When Cl substituting for Si at the (113) twin boundary in C54 TiSi2 (one solute atom per 0.72 nm², with a the shortest axis and c the longest) is calculated with r²SCAN (remark: not checked against measurements), the energy change on moving the solute from a substitutional site in bulk TiSi2 to the most stable segregation site is -0.94 eV.